With r2SCAN+rVV10, we obtain for a 2-atom Zn cluster on bare NiSi(010), in the setting Pnma, whose b is the shortest axis (lowest form found, including any reaction with the surface) (remark: it reacts with the surface, and a lower structure may well be missing; the thin slab distorts; the surface is metastable, as it has a lower form) a shortest Zn-Zn distance in the cluster of 3.01 angstrom, a minimum distance to surface Si atoms of 2.36 angstrom, a Σq_Bader over the cluster atoms of 0.53 e, a net spin magnetisation of the cluster by Hirshfeld partitioning of 0.0 μB and a metal–support adhesion energy of the whole cluster, with the free cluster held in its adsorbed shape (positive if bound) of 4.01 eV.
With PBEsol, we obtain for a 4-atom zinc cluster on the bare (001) face of β-Mo2N (most stable three-dimensional or standing geometry) (remark: the heaped form may be barely stable, or a saddle) a shortest Zn-Zn distance in the cluster of 2.46 angstrom, a minimum distance to surface N atoms of 2.12 angstrom, a Σq_Bader over the cluster atoms of 0.08 e, a net spin magnetisation of the cluster by Hirshfeld partitioning of 0.0 μB and a metal–support adhesion energy of the whole cluster, with the free cluster held in its adsorbed shape (positive if bound) of 4.19 eV.
With r2SCAN+rVV10, we obtain for a 6-atom zinc nucleus on the clean TaC(100) surface (most stable three-dimensional or standing geometry) a shortest Zn-Zn distance in the cluster of 2.43 angstrom, a minimum distance to surface C atoms of 2.06 angstrom, a Σq_Bader over the cluster atoms of 0.55 e, a net spin magnetisation of the cluster by Hirshfeld partitioning of 0.0 μB and a metal–support adhesion energy of the whole cluster, with the free cluster held in its adsorbed shape (positive if bound) of 6.26 eV.
Calculations on Zn_5 on hydroxylated monoclinic HfO2(-111), terminal OH density 2.3 nm⁻², bridging OH density 2.3 nm⁻² (most stable three-dimensional or standing geometry) with r2SCAN+rVV10 yield a shortest Zn-Zn distance in the cluster of 2.46 angstrom, a minimum distance to surface O atoms of 2.05 angstrom, a Σq_Bader over the cluster atoms of 0.27 e, a net spin magnetisation of the cluster by Hirshfeld partitioning of 0.0 μB and a metal–support adhesion energy of the whole cluster, with the free cluster held in its adsorbed shape (positive if bound) of 2.37 eV.